Calculated properties

Within rev-vdW-DF2, *Mo(PF3)4 → *Mo(PF3)3 + *PF3 on the Si-terminated (110) facet of Mo3Si is found to have a Mo-P distance in the transition state (breaking bond) of 3.40 Å, a magnitude of the transition state's imaginary frequency (rigid slab) of 68 cm-1, a net Bader charge on the adsorbate in the transition state of -0.33 e and a zero-point correction to the forward barrier of -0.06 eV.